DFT results

crystal & case & functional & remark & result \\
\hline
B3-type ZnO with cation-site occupancies of 16.7% Na and 16.7% Al & stress-free, one quasi-random Zn32Na8Al8O48 cell & DFT (r2SCAN) & not checked against measurements & a-axis lattice constant 4.573 Å \\
hydroxylated m-ZrO$_2$($\bar{1}$11) surface (4.5 bridging OH/nm²) & reaction O-H* + Ru(tmm)(CO)3 → O-Ru(CO)3(tmm·H)* (Ru(tmm)(CO)3 = tricarbonyl(trimethylenemethane)ruthenium) at a full inhibitor layer of acetylacetone (enol) (bound by Hacac + OH* → C5H7O2* + H2O; 3.0 per nm²), less one molecule per cell,, 1.33 nm² cell & ωB97M-V//r2SCAN+rVV10 & not checked against measurements; the reference layer relaxed to a lower form & E$_{TS}$ relative to the separated reactants 1.07 eV; ΔE‡ (from the adsorbed state) 1.75 eV; transition-state destabilization by the inhibitor (positive if raised), inhibited minus uninhibited surface at their respective best sites 0.63 eV; energy change of reaction from isolated reactants to adsorbed products 0.13 eV \\
the aqueous cleavage of the B-O bond of [B(OH)3-OSiH3]⁻ (a cluster model of borosilicate glass) by acid hydrolysis with H3O⁺ & 3 further explicit waters, etchant at 1 mol/L, dissociative path & ωB97M-V/C-PCM//B3LYP-D4 & this method missed its lab check; the change with temperature is unreliable & log10 of the per-bond transition state theory rate in s⁻¹ at 80 °C in 1 M etchant 7.4; log10 of the per-bond transition state theory rate in s⁻¹ at 160 °C in 1 M etchant 8.4 \\
TS2 (Ga(OH)$_2$(H$_2$O)-AsH$_2$ + HBr, Ga–As cleavage, GaAs cluster model, aq.) & 3 further explicit waters, etchant at 1 mol/L, its parts already together, a path on which the metal first binds the new group; at this point: H transfer & B3LYP-D4/C-PCM & - & length of the Ga–As bond to the leaving group 2.441 Å; imaginary frequency (absolute value) 999 1/cm \\
Al-Nb co-doped m-HfO$_2$ (P21/c), 6.25 cat% Al and 6.25 cat% Nb & clamped to the polar phase's (001) plane at +2% biaxial strain, in its own lowest orientation, one quasi-random Hf28Al2Nb2O64 cell & r2SCAN+rVV10 & - & mean atomic charge of Al from Bader analysis 2.60 e; mean atomic charge of Hf from Bader analysis 2.72 e; mean atomic charge of Nb from Bader analysis 2.89 e; mean atomic charge of O from Bader analysis -1.36 e \\
α-AlF3(01-12) with one added AlF3 unit & reaction Al* + 3 F* + 2 HCl(g) → AlFCl2(g) + 2 HF(g) at the added Al atom (originally bonded to 5 F), 1.92 nm² cell & ωB97M-V//r2SCAN+rVV10 & r2SCAN+rVV10 missed its lab check on which materials etch & overall reaction energy, normalised to the number of atoms removed 3.75 eV \\
Y-doped wurtzite GaN with Y on 16.7% of cation sites & (0001) film at +2% biaxial strain, one quasi-random Ga40Y8N48 cell & DFT (LDA) & not checked against measurements & piezoelectrically stiffened longitudinal sound velocity along the c axis 6.93 km s⁻¹ \\
am-Al$_2$O$_3$ with a surface F concentration of 7.2 at./nm² & surface Al atom (bonded to F and 3 O, and to N of the adsorbate; 1.6 Å below the adsorbate-free surface's top heavy atom) beside intact adsorbed SiH(NMe2)3, coverage 0.90 per nm² & r2SCAN ΔSCF on r2SCAN+rVV10 geometries & its lab check passed, but had no case like this; one small patch, and a learned potential made the glass; the surface is metastable, as it has a lower form; its calibration, in a metal, may not carry over & binding energy E$_b$ of the aluminum 2p3/2 level with respect to the vacuum level of the surface without adsorbates (calibrated to one measured line) 81.56 eV \\